Calculated properties

r2SCAN run on surface of amorphous InGaZnO4, initially bare, with 6.0 HCl per nm² added, recoil ejection of ZnCl from the surface, ZnCl pushed outward along the surface normal as a whole, 1 Zn-O and 2 Zn-Cl bonds to the substrate, Zn 1.76 Å under the highest atom, 1.16 nm² surface cell, 0 K (remark: a learned potential made the glass) finished: Zn–O bond length to the surface before the recoil = 1.97 Å, mean zinc-chlorine bond length to the surface before the kick = 2.33 Å, d(Zn-Cl) within the group, prior to the kick = 2.24 Å, group Bader charge q_Bader before recoil = 0.55 e, q_Bader of the kicked Zn (before the kick) = 1.19 e, average Bader charge on the bonded Cl neighbours prior to recoil = -0.61 e